DFT results

Compound & Symmetry & Method & Remark & Result \\
\hline
Ca$_{2}$Ni$_{15}$Al$_{2}$ & R$\bar{3}$m & DFT-r2SCAN & - & average QTAIM atomic volume of Ca 12.2 Å^3; average QTAIM atomic volume of Ni 13.4 Å^3; average QTAIM atomic volume of Al 7.1 Å^3 \\
MnNb$_{3}$(PO$_{4}$)$_{6}$ & P1 & DFT-HSE06 & - & calculated smallest direct gap 3.05 eV \\
La$_{2}$NiGa$_{3}$ & Fmmm & DFT-r2SCAN & - & shortest Ni–Ga distance 2.41 angstrom; shortest La–Ni distance 3.19 angstrom; shortest La–Ga distance 3.22 angstrom \\
Mg$_{2}$CoN$_{2}$ & C2/m & DFT-r2SCAN & - & energy above the hull (EAH) 59 meV per atom; cohesive energy of the solid 4.10 eV per atom; ρ 3.83 g/cm^3 \\
Cs3SbS4 & Pnma & r2SCAN+rVV10 & - & energy above the hull (EAH) 0.0 meV per atom; cohesive energy of the solid 3.31 eV per atom; ρ 3.77 g/cm^3; formation energy with SOC -1.133 eV per atom \\
Y$_{4}$Cu$_{3}$Al & Pmm2 & DFT-r2SCAN & - & stiffness coefficient c$_{44}$ 29.9 GPa; stiffness coefficient c$_{55}$ 3.4 GPa; stiffness coefficient c$_{66}$ 42.1 GPa \\
SrPt$_{4}$In$_{6}$ & I$\bar{4}$2m & DFT-r2SCAN & - & principal component of the electric field gradient at the strontium site 7.09 ×10²¹ V/m²; Sr-site field-gradient asymmetry parameter 0.00; magnitude of C$_{Q}$(Sr) 52.3 MHz; highest zero-field quadrupole resonance frequency of the Sr nuclei 8.72 MHz \\
Na3Th(PO4)(P2O7) & P-1 & DFT-r2SCAN & - & average QTAIM atomic volume of Na 9.1 Å^3; average QTAIM atomic volume of Th 16.7 Å^3; average QTAIM atomic volume of P 2.8 Å^3; average QTAIM atomic volume of O 15.9 Å^3 \\
Ta4MoFe & P4/mmm & DFT-r2SCAN & - & total magnetic moment per atom 0.00 μB/atom \\
KAgZrSeS2 & P21/m & DFT-r2SCAN & - & CBM effective mass 0.98 m0 \\
CaNi & P6$_{3}$/mmc & r2SCAN+rVV10 & - & interband imaginary permittivity ε″ at 0.5 eV 16; interband imaginary permittivity ε″ at 0.75 eV 36; interband imaginary permittivity ε″ at 1 eV 25; interband imaginary permittivity ε″ at 1.25 eV 13; interband imaginary permittivity ε″ at 1.5 eV 13; interband imaginary permittivity ε″ at 2 eV 10 \\
Rb$_{2}$BiPuTe$_{4}$ & P2/m & DFT-HSE06 & - & calculated VBM–CBM gap 1.69 eV \\
EuBi$_{2}$O$_{4}$I & P4/mmm & DFT-HSE06 & - & calculated smallest direct gap 2.13 eV \\
BaPdAgAu & R3m & DFT-r2SCAN & - & mean Bader effective charge Q$_{B}$ of Ba 1.33 e; mean Bader effective charge Q$_{B}$ of Pd -0.51 e; mean Bader effective charge Q$_{B}$ of Ag -0.13 e; mean Bader effective charge Q$_{B}$ of Au -0.69 e \\
Ba3SiS5 & Pnma & r2SCAN+rVV10 shifted to the HSE06 gap & - & real part of the refractive index for E ∥ a at 589 nm 2.29; n$_{b}$(589 nm) 2.30; n$_{c}$(589 nm) 2.27 \\
MoO(P$_{2}$O$_{7}$) & P2$_{1}$/c & DFT-r2SCAN & - & electron effective mass m$_{n}$* (density of states) 12 m0; effective density of states for electrons at T = 300 K 1e+21 per cm³; CB1–CB2 separation 0.00 eV; hole mass 13 m0; m*$_{DOS}$,h 13 m0; 300 K effective density of valence-band states N$_{V}$ 1.1e+21 per cm³ \\
Bi$_{4}$SnS$_{7}$ & P2$_{1}$/m & r2SCAN+rVV10 shifted to the HSE06 gap & - & long-wavelength limit of the optical refractive index n$_{∞}$ 3.45; ion-clamped dielectric constant 11.9; real refractive index (589 nm) 4.24; long-wavelength birefringence 0.357; birefringence at 589 nm 0.594; absorption threshold for vertical transitions at α = 1 μm⁻¹ 1.70 eV \\
(H$_{3}$O)(H$_{2}$)Cl·2H$_{2}$O & Cc & r2SCAN+rVV10 & - & energy above the hull (EAH) 10 meV per atom; cohesive energy of the solid 3.24 eV per atom; ρ 1.21 g/cm^3 \\
TaPt6Sn & P4/mmm & DFT-r2SCAN & metallic, and in good metals electrons carry most of the heat & Pugh's ductility index (B/G) 3.39; longitudinal speed of sound 4.16 km/s; sound velocity v$_{T}$ (shear mode) 1.91 km/s; average elastic wave velocity v$_{m}$ 2.16 km/s; Debye characteristic temperature 255 K; minimum lattice thermal conductivity κ$_{min}$ 0.70 W/m-K \\
Sr$_{4}$Cu$_{2}$WMoO$_{12}$ & P4/m & DFT-r2SCAN & - & enthalpy of formation -2.45 eV per atom \\
RbAgPaSe$_{3}$ & Cmcm & r2SCAN+rVV10 & - & mean Bader effective charge Q$_{B}$ of Rb 0.82 e; mean Bader effective charge Q$_{B}$ of Ag 0.15 e; mean Bader effective charge Q$_{B}$ of Pa 2.09 e; mean Bader effective charge Q$_{B}$ of Se -1.02 e \\
CePtAl4Ge2 & R-3m & DFT-r2SCAN & - & Ce 5d partial density of states at the Fermi level per eV per Ce atom 0.20; Ce 4f partial density of states at the Fermi level per eV per Ce atom 0.82; Pt 5d partial density of states at the Fermi level per eV per Pt atom 0.077; Al 3p partial density of states at the Fermi level per eV per Al atom 0.13; Ge 4s partial density of states at the Fermi level per eV per Ge atom 0.006; Ge 4p partial density of states at the Fermi level per eV per Ge atom 0.13 \\
Nd$_{3}$Cu$_{4}$Sn$_{4}$ & Immm & DFT-r2SCAN & - & bulk resistivity times mean free path along the axis where the product is largest 51.5 ×10⁻¹⁶ Ω m² \\
Cs$_{3}$Sn$_{2}$I$_{4}$Cl$_{3}$ & Imm2 & r2SCAN+rVV10 & - & number of 5p electrons per cesium atom in filled states 6.0; VBM-referenced center of mass of the occupied Cs 5p partial DOS -8.94 eV; number of 5s electrons per tin atom in filled states 1.9; VBM-referenced center of mass of the occupied Sn 5s partial DOS -6.06 eV; number of 5p electrons per tin atom in filled states 1.6; number of 5p electrons per iodine atom in filled states 5.5 \\